Simulation summary

Crystal  Space group  System  Method  Remark  Result
4H-SiC  -  Ir_{i} defect, 4H polytype, charge +2, spin 1/2, about Cs symmetry, nucleus: Si with 4 C at 1.85 to 1.94 Å, 2.68 Å from the atom with the most spin  HSE06  this charge is never the stable one; sensitive to the k-mesh  spin density integrated over the atom's Voronoi cell 0.007 electrons; spin-up minus spin-down s occupation in the atom's PAW sphere 0.003 electrons; p contribution to the site's PAW-sphere spin magnetisation 0.003 electrons
baddeleyite (ZrO2)  -  vanadium-on-Zr substitution, charge 0, spin 1/2, about C1 symmetry, nucleus: V with 6 O at 1.76 to 2.35 Å, part of the defect and with the most spin  PBEsol on HSE06 geometries  -  spin density integrated over the atom's Voronoi cell 0.955 electrons
monoclinic HfO2  -  Ca_{Hf}-F_{O} associate, charge 0, spin 1/2, on the O site with 3 Hf at a mean 2.08 Å, about C1 symmetry, nucleus: Hf with 7 O at 2.04 to 2.24 Å, 3.19 Å from the atom with the most spin  DD-PBE0 on HSE06 geometries  this charge is never the stable one  spin density integrated over the atom's Voronoi cell -0.003 electrons
β-Si3N4  -  C_{N}-Si_{N} associate, charge +1, spin 1/2, on the N site with 3 Si at a mean 1.73 Å and the N site with 3 Si at a mean 1.73 Å, about C1 symmetry, nucleus: Si with 3 N at 1.70 to 1.72 Å and 1 Si at 2.21 Å, 2.21 Å from the atom with the most spin  r²SCAN on HSE06 geometries  this charge is never the stable one  spin density integrated over the atom's Voronoi cell 0.034 electrons
A-type La2O3  -  Sr_{La}-V_{O} associate, charge 0, spin 1/2, on the O site with 6 La at a mean 2.73 Å, about Cs symmetry, nucleus: La with 7 O at 2.36 to 2.72 Å, 6.18 Å from the atom with the most spin  PBEsol on HSE06 geometries  -  spin density integrated over the atom's Voronoi cell 0.001 electrons
ordered Hf0.5Zr0.5O2  Pc  Ta_{Hf}-Y_{Zr} associate, polar orthorhombic phase, Hf and Zr in alternate (001) planes, charge -1, spin 1/2, about C1 symmetry, nucleus: Zr with 7 O at 2.05 to 2.25 Å, 3.46 Å from the atom with the most spin  HSE06  -  spin density integrated over the atom's Voronoi cell 0.009 electrons; spin-up minus spin-down s occupation in the atom's PAW sphere 0.002 electrons; d contribution to the site's PAW-sphere spin magnetisation 0.006 electrons
3C-GaP  -  O_{P}-V_{Ga} associate, charge 0, spin 1, about C3v symmetry, nucleus: Ga with 4 P at 2.36 to 2.37 Å, 4.65 Å from the atom with the most spin, mean of 3 alike  PBEsol on HSE06 geometries  -  spin density integrated over the atom's Voronoi cell 0.000 electrons
cubic Y2O3  Ia-3  F_{O}-V_{O} associate, charge 0, spin 1/2, about C1 symmetry, nucleus: Y with 5 O at 2.27 to 2.32 Å, 4.05 Å from the atom with the most spin  r²SCAN on HSE06 geometries  -  spin density integrated over the atom's Voronoi cell 0.109 electrons
c-Si  -  Sn_{Si}-Co_{i} associate, charge +1, spin 1, about C2v symmetry, nucleus: Si with 3 Si at 2.34 to 2.37 Å, 1 Co at 2.49 Å and 1 Sn at 2.57 Å, 2.49 Å from the atom with the most spin, mean of 2 alike  PBEsol on HSE06 geometries  -  spin density integrated over the atom's Voronoi cell 0.056 electrons
ZB GaAs  -  Sn_{Ga}-H_{i} associate, charge +1, spin 1/2, about C3v symmetry, nucleus: Ga with 4 As at 2.45 to 2.47 Å, 6.91 Å from the atom with the most spin, mean of 3 alike  DD-PBE0 on HSE06 geometries  this charge is never the stable one  spin density integrated over the atom's Voronoi cell 0.002 electrons
zinc-blende SiGe  F-43m  Ga on Si's site next to interstitial H, an ordered alloy, charge -1, spin 1/2, about Cs symmetry, nucleus: Ga with 4 Ge at 2.40 to 2.41 Å, part of the defect, 4.36 Å from the atom with the most spin  HSE06  this charge is never the stable one; probably depends on the cell's size  spin density integrated over the atom's Voronoi cell 0.005 electrons; p contribution to the site's PAW-sphere spin magnetisation -0.002 electrons; d contribution to the site's PAW-sphere spin magnetisation 0.003 electrons
hexagonal GaN  -  Rh_{Ga} defect, charge 0, spin 1, about C3v symmetry, nucleus: Rh with 4 N at 1.99 to 2.07 Å, part of the defect and with the most spin  HSE06  -  spin density integrated over the atom's Voronoi cell 1.290 electrons; spin-up minus spin-down s occupation in the atom's PAW sphere 0.002 electrons; p contribution to the site's PAW-sphere spin magnetisation 0.051 electrons; d contribution to the site's PAW-sphere spin magnetisation 1.131 electrons; atomic f spin population ρf (PAW sphere) 0.001 electrons
bixbyite In2O3  Ia-3  Pd on In's site, charge 0, spin 1/2, on the In site with 6 O at a mean 2.18 Å, about Ci symmetry, nucleus: In with 6 O at 2.14 to 2.24 Å, 3.35 Å from the atom with the most spin, mean of 2 alike, the higher in axial coupling's size of 2 such  DD-PBE0 on HSE06 geometries  -  spin density integrated over the atom's Voronoi cell 0.000 electrons
diamond (C)  -  Ag_{C} defect, charge 0, spin 3/2, about Td symmetry, nucleus: Ag with 12 C at 1.90 to 2.58 Å, part of the defect and with the most spin  PBEsol on HSE06 geometries  -  spin density integrated over the atom's Voronoi cell 0.531 electrons
α-Al2O3  R-3c  F_{O}-Zr_{Al} associate, charge +1, spin 1/2, about C1 symmetry, nucleus: Zr with 5 O at 1.99 to 2.16 Å and 1 F at 2.12 Å, part of the defect and with the most spin  PBEsol on HSE06 geometries  -  spin density integrated over the atom's Voronoi cell 0.633 electrons